Calculated properties

When tetragonal TiTa3Co8 [P-4m2] ((001) in-plane biaxial strain of -3%) is calculated with GGA-PBEsol (remark: doubtful), the energy relative to the unstrained cell is 31.65 meV/atom.

We ran GGA-PBEsol on tetragonal aluminum phosphate [I-4] ((001) in-plane biaxial strain of -1.5%) and found that its energy relative to the unstrained cell is 0.718 meV/atom and its mean in-plane stress, positive in tension is -0.489 GPa.